DFT results

formula & system & theory & result \\
\hline
neutral Ag atom interacting with a neutral I atom in vacuum & unrestricted formalism, lowest electronic state obtained & scalar-relativistic r²SCAN & ⟨S²⟩(R = 0.8 Å) 2.01; ⟨S²⟩(R = 0.9 Å) 0.52; ⟨S²⟩(R = 1 Å) 0.00; ⟨S²⟩(R = 1.1 Å) 0.00; ⟨S²⟩(R = 1.2 Å) 0.00; ⟨S²⟩(R = 1.3 Å) 0.00 \\
neutral Ca atom interacting with a neutral Rb atom in vacuum & unrestricted formalism, lowest electronic state obtained & scalar-relativistic r²SCAN & ⟨S²⟩(R = 2 Å) 0.80; ⟨S²⟩(R = 2.2 Å) 0.86; ⟨S²⟩(R = 2.4 Å) 0.89; ⟨S²⟩(R = 2.6 Å) 0.91; ⟨S²⟩(R = 2.8 Å) 0.92; ⟨S²⟩(R = 3 Å) 0.93 \\
neutral Kr atom interacting with a neutral Ta atom in vacuum & unrestricted formalism, lowest electronic state obtained & scalar-relativistic r²SCAN & ⟨S²⟩(R = 1.4 Å) 3.76; ⟨S²⟩(R = 1.5 Å) 3.77; ⟨S²⟩(R = 1.6 Å) 3.77; ⟨S²⟩(R = 1.8 Å) 3.79; ⟨S²⟩(R = 2 Å) 3.79; ⟨S²⟩(R = 2.2 Å) 8.76 \\
an isolated pair of neutral Kr and Te atoms & lowest electronic state found, spin-unrestricted & scalar-relativistic r²SCAN & ⟨S²⟩(R = 2.2 Å) 0.00; ⟨S²⟩(R = 2.4 Å) 0.00; ⟨S²⟩(R = 2.6 Å) 0.00; ⟨S²⟩(R = 2.8 Å) 2.01; ⟨S²⟩(R = 3 Å) 2.01; ⟨S²⟩(R = 3.25 Å) 2.01 \\
an isolated pair of neutral Rh and Bi atoms & lowest electronic state found, spin-unrestricted & scalar-relativistic r²SCAN & ⟨S²⟩(R = 0.9 Å) 2.01; ⟨S²⟩(R = 1 Å) 2.01; ⟨S²⟩(R = 1.1 Å) 2.01; ⟨S²⟩(R = 1.2 Å) 2.02; ⟨S²⟩(R = 1.3 Å) 2.08; ⟨S²⟩(R = 1.4 Å) 2.09 \\
neutral Mn atom interacting with a neutral Ni atom in vacuum & unrestricted formalism, lowest electronic state obtained & scalar-relativistic r²SCAN & ⟨S²⟩(R = 0.25 Å) 3.76; ⟨S²⟩(R = 0.3 Å) 3.77; ⟨S²⟩(R = 0.35 Å) 3.76; ⟨S²⟩(R = 0.4 Å) 3.76; ⟨S²⟩(R = 0.45 Å) 0.75; ⟨S²⟩(R = 0.5 Å) 3.76 \\
neutral B atom interacting with a neutral Lu atom in vacuum & unrestricted formalism, lowest electronic state obtained & scalar-relativistic r²SCAN & ⟨S²⟩(R = 1 Å) 0.00; ⟨S²⟩(R = 1.1 Å) 0.00; ⟨S²⟩(R = 1.2 Å) 0.00; ⟨S²⟩(R = 1.3 Å) 0.00; ⟨S²⟩(R = 1.4 Å) 0.00; ⟨S²⟩(R = 1.5 Å) 0.00 \\
an isolated pair of neutral Mo and Pd atoms & lowest electronic state found, spin-unrestricted & scalar-relativistic r²SCAN & ⟨S²⟩(R = 1.3 Å) 2.01; ⟨S²⟩(R = 1.4 Å) 2.01; ⟨S²⟩(R = 1.5 Å) 2.01; ⟨S²⟩(R = 1.6 Å) 6.02; ⟨S²⟩(R = 1.8 Å) 6.16; ⟨S²⟩(R = 2 Å) 6.26 \\
neutral Fe atom interacting with a neutral I atom in vacuum & unrestricted formalism, lowest electronic state obtained & scalar-relativistic r²SCAN & ⟨S²⟩(R = 0.7 Å) 0.75; ⟨S²⟩(R = 0.8 Å) 0.76; ⟨S²⟩(R = 0.9 Å) 0.76; ⟨S²⟩(R = 1 Å) 0.75; ⟨S²⟩(R = 1.1 Å) 0.76; ⟨S²⟩(R = 1.2 Å) 3.76 \\
neutral S atom interacting with a neutral Hf atom in vacuum & unrestricted formalism, lowest electronic state obtained & scalar-relativistic r²SCAN & ⟨S²⟩(R = 1.2 Å) 6.01; ⟨S²⟩(R = 1.3 Å) 2.34; ⟨S²⟩(R = 1.4 Å) 0.58; ⟨S²⟩(R = 1.5 Å) 0.49; ⟨S²⟩(R = 1.6 Å) 0.46; ⟨S²⟩(R = 1.8 Å) 0.48 \\
neutral C atom interacting with a neutral Ca atom in vacuum & unrestricted formalism, lowest electronic state obtained & scalar-relativistic r²SCAN & ⟨S²⟩(R = 0.1 Å) 2.00; ⟨S²⟩(R = 0.125 Å) 2.00; ⟨S²⟩(R = 0.15 Å) 0.73; ⟨S²⟩(R = 0.2 Å) 0.56; ⟨S²⟩(R = 0.25 Å) 0.53; ⟨S²⟩(R = 0.3 Å) 0.47 \\
isolated neutral B–B atom pair & unrestricted formalism, lowest electronic state obtained & scalar-relativistic r²SCAN & ⟨S²⟩(R = 1.2 Å) 6.00; ⟨S²⟩(R = 1.3 Å) 6.00 \\
an isolated pair of neutral Cr and Se atoms & lowest electronic state found, spin-unrestricted & scalar-relativistic r²SCAN & ⟨S²⟩(R = 2 Å) 6.30 \\
neutral Ti atom interacting with a neutral Pb atom in vacuum & unrestricted formalism, lowest electronic state obtained & scalar-relativistic r²SCAN & ⟨S²⟩(R = 0.3 Å) 0.00; ⟨S²⟩(R = 0.35 Å) 0.00; ⟨S²⟩(R = 0.4 Å) 0.00; ⟨S²⟩(R = 0.45 Å) 0.00; ⟨S²⟩(R = 0.5 Å) 0.00; ⟨S²⟩(R = 0.6 Å) 2.03 \\
neutral Se atom interacting with a neutral Ru atom in vacuum & unrestricted formalism, lowest electronic state obtained & scalar-relativistic r²SCAN & ⟨S²⟩(R = 1.3 Å) 0.00; ⟨S²⟩(R = 1.4 Å) 0.00; ⟨S²⟩(R = 1.5 Å) 0.00; ⟨S²⟩(R = 1.6 Å) 0.00; ⟨S²⟩(R = 1.8 Å) 6.01; ⟨S²⟩(R = 2 Å) 6.01 \\
neutral F atom interacting with a neutral Zr atom in vacuum & unrestricted formalism, lowest electronic state obtained & scalar-relativistic r²SCAN & ⟨S²⟩(R = 0.15 Å) 0.75; ⟨S²⟩(R = 0.2 Å) 0.75; ⟨S²⟩(R = 0.25 Å) 0.75; ⟨S²⟩(R = 0.3 Å) 0.75; ⟨S²⟩(R = 0.35 Å) 0.75; ⟨S²⟩(R = 0.4 Å) 0.75 \\